{"formula": "triclinic C₁₀H₁₄B₂Cl₄MnN₂O₄", "sg": "#2", "xc": "r2SCAN+rVV10", "elastic stiffness constant C24 [GPa]": -11.7, "elastic stiffness constant C25 [GPa]": -6.2, "elastic stiffness constant C26 [GPa]": 10.3, "elastic stiffness constant C34 [GPa]": -5.2, "elastic stiffness constant C35 [GPa]": -0.7, "elastic stiffness constant C36 [GPa]": 11.7}
{"formula": "tetragonal La₅Cu₄Zn", "sg": "#123", "xc": "r²SCAN", "width of the hyperbolic frequency range [eV]": 0.00, "average interband contribution to Im(ε) in the 800–2500 nm range": 24}
{"formula": "hexagonal NaSrPt₆B₂", "sg": "#191", "xc": "r²SCAN", "Sr-4d N(E_F) per eV per Sr atom": 0.18, "Pt-5d N(E_F) per eV per Pt atom": 0.24, "B-2p N(E_F) per eV per B atom": 0.17}
{"formula": "LaIr2Al3", "sg": "P6/mmm", "xc": "r²SCAN", "imaginary part of the interband dielectric function at 3 eV": 6.8, "imaginary part of the interband dielectric function at 5 eV": 9.3}